{"formula": "MgHg2STeSe", "sg": "Cm", "xc": "MACE-MPA-0 (machine-learned potential)", "G_VRH [GPa]": 12.00, "VRH-averaged elastic modulus E [GPa]": 32.18, "highest Γ-point phonon frequency of the simulation cell [cm^-1]": 254.9, "energy of mixing ΔE_mix (reference states: MgHg2STe2 and MgHg2SSe2, both in space group P3m1) [meV per atom]": 2.427, "VRH Poisson's ratio": 0.341, "longitudinal wave velocity of the polycrystalline aggregate [km/s]": 2.863}
{"formula": "CuIn4AlSe8", "sg": "P-42m", "xc": "PET-MAD-S 1.6 (machine-learned potential)", "G_VRH [GPa]": 18.97, "VRH-averaged elastic modulus E [GPa]": 47.83, "elastic tensor component C11 [GPa]": 49.92, "elastic tensor component C12 [GPa]": 25.79, "elastic tensor component C13 [GPa]": 25.84, "elastic tensor component C33 [GPa]": 45.27}
{"formula": "Sr3Cu3Zn8", "sg": "Immm", "xc": "SevenNet-l3i5 (machine-learned potential)", "G_VRH [GPa]": 19.11, "VRH-averaged elastic modulus E [GPa]": 50.34, "VRH Poisson's ratio": 0.317}
{"formula": "MgPb2SSe2", "sg": "P3m1", "xc": "PBEsol", "G_VRH [GPa]": 29.41, "VRH-averaged elastic modulus E [GPa]": 75.71, "elastic tensor component C11 [GPa]": 91.11, "elastic tensor component C12 [GPa]": 38.80, "elastic tensor component C13 [GPa]": 45.37}
{"formula": "Y2ZnIn", "sg": "P4/mmm", "xc": "PET-MAD-S 1.6 (machine-learned potential)", "G_VRH [GPa]": 28.50, "VRH-averaged elastic modulus E [GPa]": 73.41, "elastic tensor component C11 [GPa]": 87.67, "elastic tensor component C12 [GPa]": 43.03, "elastic tensor component C13 [GPa]": 47.17, "elastic tensor component C33 [GPa]": 70.71}
{"formula": "B20 PtAl", "sg": "P213", "xc": "PET-OMat-S (machine-learned potential)", "G_VRH [GPa]": 73.89, "VRH-averaged elastic modulus E [GPa]": 195.4, "elastic tensor component C11 [GPa]": 286.5, "elastic tensor component C12 [GPa]": 131.2, "elastic tensor component C44 [GPa]": 71.51, "VRH Poisson's ratio": 0.322}
{"formula": "Zr8Cu", "sg": "I4/mmm", "xc": "PET-MAD-S 1.6 (machine-learned potential)", "remark": "doubtful: it relaxed to a cell whose proportions differ from the given one's by over 8%", "G_VRH [GPa]": 22.19, "VRH-averaged elastic modulus E [GPa]": 61.04, "elastic tensor component C11 [GPa]": 112.3, "elastic tensor component C12 [GPa]": 68.17, "elastic tensor component C13 [GPa]": 73.65, "elastic tensor component C33 [GPa]": 85.38}
{"formula": "La2PdRh", "sg": "Pm", "xc": "MACE-MPA-0 (machine-learned potential)", "G_VRH [GPa]": 17.64, "VRH-averaged elastic modulus E [GPa]": 48.59, "energy of mixing ΔE_mix (reference states: LaRh and LaPd, both in space group Cmcm) [meV per atom]": -9.685, "VRH Poisson's ratio": 0.377, "longitudinal wave velocity of the polycrystalline aggregate [km/s]": 3.320, "transverse sound velocity vt of the polycrystalline aggregate [km/s]": 1.475}
{"formula": "Fe4Co3", "sg": "I4/mmm", "xc": "EAM (force field)", "G_VRH [GPa]": 70.27, "VRH-averaged elastic modulus E [GPa]": 187.1, "elastic tensor component C11 [GPa]": 221.9, "elastic tensor component C12 [GPa]": 166.2, "elastic tensor component C13 [GPa]": 166.3, "elastic tensor component C33 [GPa]": 223.4}
{"formula": "PtPd4Ag2Au2", "sg": "Immm", "xc": "EAM (force field)", "G_VRH [GPa]": 41.52, "VRH-averaged elastic modulus E [GPa]": 114.9, "highest Γ-point phonon frequency of the simulation cell [cm^-1]": 177.3, "energy of mixing ΔE_mix (reference states: PtPd4Ag4 and PtPd4Au4, both in space group I4/mmm) [meV per atom]": -6.285, "VRH Poisson's ratio": 0.384, "longitudinal wave velocity of the polycrystalline aggregate [km/s]": 3.892}
{"formula": "CdZn2SeTe2", "sg": "I-4m2", "xc": "PET-OMat-S (machine-learned potential)", "G_VRH [GPa]": 21.36, "VRH-averaged elastic modulus E [GPa]": 54.94, "elastic tensor component C11 [GPa]": 74.55, "elastic tensor component C12 [GPa]": 19.28, "elastic tensor component C13 [GPa]": 33.71, "elastic tensor component C33 [GPa]": 62.80}
{"formula": "Zn2MgCdS3Se", "sg": "Pm", "xc": "PBEsol", "G_VRH [GPa]": 23.12, "VRH-averaged elastic modulus E [GPa]": 62.05, "highest Γ-point phonon frequency of the simulation cell [cm^-1]": 359.1, "energy of mixing ΔE_mix (reference states: Zn2Cd2S3Se and Zn2Mg2S3Se, both in space group Pmm2) [meV per atom]": -0.425, "VRH Poisson's ratio": 0.342, "longitudinal wave velocity of the polycrystalline aggregate [km/s]": 4.813}
{"formula": "Cs2Rb2AgAuP2", "sg": "C2", "xc": "PET-OMat-S+D3(BJ) (machine-learned potential)", "G_VRH [GPa]": 7.04, "VRH-averaged elastic modulus E [GPa]": 18.94, "highest Γ-point phonon frequency of the simulation cell [cm^-1]": 294.2, "energy of mixing ΔE_mix (reference states: CsRbAuP and CsRbAgP, both in space group Ama2) [meV per atom]": -2.367, "VRH Poisson's ratio": 0.344, "longitudinal wave velocity of the polycrystalline aggregate [km/s]": 2.393}
{"formula": "Ti4NiAg", "sg": "P4/mmm", "xc": "MACE-MPA-0 (machine-learned potential)", "G_VRH [GPa]": 52.21, "VRH-averaged elastic modulus E [GPa]": 138.7, "elastic tensor component C11 [GPa]": 211.1, "elastic tensor component C12 [GPa]": 77.47, "elastic tensor component C13 [GPa]": 113.8, "elastic tensor component C33 [GPa]": 179.7}
{"formula": "CdZn3S2Se2", "sg": "Amm2", "xc": "PBEsol", "G_VRH [GPa]": 25.94, "VRH-averaged elastic modulus E [GPa]": 68.93, "VRH Poisson's ratio": 0.328}
{"formula": "Cs2TeI4", "sg": "I4/mmm", "xc": "SevenNet-l3i5 (machine-learned potential)", "G_VRH [GPa]": 3.54, "VRH-averaged elastic modulus E [GPa]": 9.03, "elastic tensor component C11 [GPa]": 10.93, "elastic tensor component C12 [GPa]": 3.87, "elastic tensor component C13 [GPa]": 4.58, "elastic tensor component C33 [GPa]": 12.05}
{"formula": "Cd2SeTe", "sg": "I-42d", "xc": "Stillinger-Weber (force field)", "G_VRH [GPa]": 24.59, "VRH-averaged elastic modulus E [GPa]": 62.94, "elastic tensor component C11 [GPa]": 74.00, "elastic tensor component C12 [GPa]": 34.73, "elastic tensor component C13 [GPa]": 34.40, "elastic tensor component C33 [GPa]": 73.01}
{"formula": "Sc2HfZrRh12", "sg": "I4/mmm", "xc": "PET-OMat-S (machine-learned potential)", "G_VRH [GPa]": 94.41, "VRH-averaged elastic modulus E [GPa]": 245.3, "highest Γ-point phonon frequency of the simulation cell [cm^-1]": 238.3, "energy of mixing ΔE_mix (reference states: ScZrRh6 and ScHfRh6, both in space group P4/mmm) [meV per atom]": -0.004, "VRH Poisson's ratio": 0.299, "longitudinal wave velocity of the polycrystalline aggregate [km/s]": 5.505}
{"formula": "Y2Nb3C4", "sg": "C2/m", "xc": "PET-OMAD-S (machine-learned potential)", "G_VRH [GPa]": 99.13, "VRH-averaged elastic modulus E [GPa]": 246.3, "highest Γ-point phonon frequency of the simulation cell [cm^-1]": 649.8, "VRH Poisson's ratio": 0.242, "longitudinal wave velocity of the polycrystalline aggregate [km/s]": 6.585, "transverse sound velocity vt of the polycrystalline aggregate [km/s]": 3.840}
{"formula": "BaPdO3", "sg": "P63mc", "xc": "PBEsol", "G_VRH [GPa]": 28.14, "VRH-averaged elastic modulus E [GPa]": 74.51, "elastic tensor component C11 [GPa]": 120.6, "elastic tensor component C12 [GPa]": 43.59, "elastic tensor component C13 [GPa]": 28.88, "elastic tensor component C33 [GPa]": 198.8}
{"formula": "Cu4MnTeSe3", "sg": "Cm", "xc": "PET-OMat-S (machine-learned potential)", "G_VRH [GPa]": 19.12, "VRH-averaged elastic modulus E [GPa]": 51.74, "highest Γ-point phonon frequency of the simulation cell [cm^-1]": 229.3, "energy of mixing ΔE_mix (reference states: Cu4MnSe4 and Cu4MnTe4, both in space group I-42m) [meV per atom]": 4.611, "VRH Poisson's ratio": 0.353, "longitudinal wave velocity of the polycrystalline aggregate [km/s]": 3.741}
{"formula": "SnHgS2", "sg": "R-3m", "xc": "PET-OMAD-S (machine-learned potential)", "G_VRH [GPa]": 13.70, "VRH-averaged elastic modulus E [GPa]": 34.83, "elastic tensor component C11 [GPa]": 85.48, "elastic tensor component C12 [GPa]": 24.96, "elastic tensor component C13 [GPa]": 10.36, "elastic tensor component C33 [GPa]": 21.45}
{"formula": "Mn2Cr6Co", "sg": "Immm", "xc": "MEAM (force field)", "remark": "doubtful: it relaxed to a cell whose proportions differ from the given one's by over 8%", "G_VRH [GPa]": 54.40, "VRH-averaged elastic modulus E [GPa]": 147.5, "highest Γ-point phonon frequency of the simulation cell [cm^-1]": 268.7, "energy of mixing ΔE_mix (reference states: Mn8Co and Cr8Co, both in space group I4/mmm) [meV per atom]": -62.27, "VRH Poisson's ratio": 0.355, "longitudinal wave velocity of the polycrystalline aggregate [km/s]": 5.722}
{"formula": "La2Co2O5", "sg": "C2/c", "xc": "MACE-MPA-0 (machine-learned potential)", "G_VRH [GPa]": 35.52, "VRH-averaged elastic modulus E [GPa]": 95.91, "highest Γ-point phonon frequency of the simulation cell [cm^-1]": 516.0, "VRH Poisson's ratio": 0.350, "longitudinal wave velocity of the polycrystalline aggregate [km/s]": 4.884, "transverse sound velocity vt of the polycrystalline aggregate [km/s]": 2.346}